Task: estimate the r2SCAN result for HfZn (Cmcm).
Answer: density of states at the Fermi level with spin-orbit coupling 0.77 per eV per atom and cohesive energy including spin-orbit coupling 3.97 eV atom⁻¹